{"compound": "TaNiIr2", "space_group": "I-4m2, #119", "method": "MS-B86bl", "D(E) averaged from about 0.2 eV below to about 0.2 eV above EF [states/eV per atom]": 1.155, "average band velocity magnitude at EF [10⁵ m/s]": 2.008}
{"compound": "Rh", "space_group": "P63/mmc", "method": "TM", "remark": "doubtful", "D(E) averaged from about 0.2 eV below to about 0.2 eV above EF [states/eV per atom]": 1.486}
{"compound": "TaTi2C2N", "space_group": "P3m1, #156", "method": "GGA-PBEsol", "D(E) averaged from about 0.2 eV below to about 0.2 eV above EF [states/eV per atom]": 0.344, "polycrystalline shear modulus in the Voigt-Reuss-Hill approximation [GPa]": 200.5, "modulus of elasticity (Hill average) [GPa]": 488.4, "elastic stiffness constant C11 [GPa]": 549.8, "elastic stiffness constant C12 [GPa]": 141.2, "elastic stiffness constant C13 [GPa]": 175.2}
{"compound": "PdCoO2 delafossite", "system": "at 10 GPa", "method": "HISS", "D(E) averaged from about 0.2 eV below to about 0.2 eV above EF [states/eV per atom]": 0.064}
{"compound": "Ti2AlSi", "space_group": "P4/mmm, #123", "method": "DFT-LDA", "D(E) averaged from about 0.2 eV below to about 0.2 eV above EF [states/eV per atom]": 0.646, "average band velocity magnitude at EF [10⁵ m/s]": 4.819}
{"compound": "RhCu2Ga", "space_group": "P4/mmm, #123", "method": "SCAN", "D(E) averaged from about 0.2 eV below to about 0.2 eV above EF [states/eV per atom]": 0.212, "average band velocity magnitude at EF [10⁵ m/s]": 7.086}
{"compound": "Li2MgCd", "space_group": "Fm-3m", "system": "on the lattice of Li2MgIn", "method": "r2SCAN meta-GGA", "D(E) averaged from about 0.2 eV below to about 0.2 eV above EF [states/eV per atom]": 0.334, "average band velocity magnitude at EF [10⁵ m/s]": 10.46, "direction-averaged Drude plasma frequency [eV]": 7.380, "product of resistivity and electron mean free path, averaged over directions [10⁻¹⁶ Ω m²]": 9.943}
{"compound": "HfNb3CN3", "space_group": "P3m1, #156", "method": "HSE06 hybrid DFT", "D(E) averaged from about 0.2 eV below to about 0.2 eV above EF [states/eV per atom]": 0.347}
{"compound": "GaAl2N2As", "space_group": "I-4m2, #119", "method": "r2SCAN meta-GGA", "D(E) averaged from about 0.2 eV below to about 0.2 eV above EF [states/eV per atom]": 0.096, "direction-averaged Drude plasma frequency [eV]": 1.708, "intraband plasma frequency ωp (E ∥ ab) [eV]": 2.030, "c-axis Drude plasma frequency [eV]": 0.717, "product of resistivity and electron mean free path, averaged over directions [10⁻¹⁶ Ω m²]": 66.42, "basal-plane resistivity scaling figure of merit (ρ0λ) [10⁻¹⁶ Ω m²]": 46.95}
{"compound": "Ta2MoN3", "space_group": "R32, #155", "system": "uniaxial [0001] strain of +1%", "method": "vdW-DF3-opt1", "D(E) averaged from about 0.2 eV below to about 0.2 eV above EF [states/eV per atom]": 0.397, "total energy per atom referenced to zero strain [meV atom⁻¹]": 2.142, "σ_uniaxial (tensile > 0) [GPa]": 6.712}
{"compound": "Zr2Fe2Al", "space_group": "Immm, #71", "system": "uniaxial [100] strain of +1.5%", "method": "HSE06 hybrid DFT", "D(E) averaged from about 0.2 eV below to about 0.2 eV above EF [states/eV per atom]": 0.448, "total energy per atom referenced to zero strain [meV atom⁻¹]": 1.732, "σ_uniaxial (tensile > 0) [GPa]": 2.371}
{"compound": "ZrVAg", "space_group": "P4/nmm, #129", "method": "HSE06 hybrid DFT", "D(E) averaged from about 0.2 eV below to about 0.2 eV above EF [states/eV per atom]": 0.623}